Calculated properties

Compound & Space group & Case & Method & Remark & Average electron effective mass [mₑ] \\
\hline
HgPbSSe & #10 & - & PBEsol & - & 0.30 \\
Ba5BiSbO2 & Cm & - & PBEsol+D3 & - & 0.57 \\
SrPbZr$_3$O$_8$ & #8 & - & r²SCAN & doubtful & 1.80 \\
HfZrTi$_2$S$_8$ & #12 & 2D sheet, number of layers: 2 & HISS & doubtful & 0.48 \\
CsRbIn$_2$As$_2$O & #8 & - & LDA & - & 0.14 \\
SrReO$_3$ & #12 & - & PBEsol & - & 1.79 \\
K$_4$Pd$_2$H$_6$BrCl & #44 & - & HSE03 & doubtful & 0.69 \\
CuS₃SnY & No. 40 & - & optB88-vdW & doubtful & 0.64 \\
Ir$_8$Te$_3$S$_9$ & #1 & - & r²SCAN & - & 0.86 \\
Ti$_3$Pt$_2$NiGe$_3$ & #44 & - & r²SCAN & - & 1.48 \\
TiMnRhGe & #216 & - & BEEF-vdW & doubtful: the gap is so narrow that the bands may be inverted & 1.39 \\
Al3Ga3P5As & P1 & - & r²SCAN & - & 0.44 \\
CoAsTe & P213 & - & r²SCAN+rVV10 & - & 5.79 \\
Zn$_2$HgIn$_3$P$_3$S$_3$ & #8 & - & WC & - & 0.09 \\
Sn$_4$PtS$_3$Se$_7$ & #8 & 2D sheet, number of layers: 2 & rVV10 & - & 0.67 \\
KInAs & #2 & - & PBEsol & doubtful: it relaxed to a cell whose proportions differ from the given one's by over 8% & 0.16 \\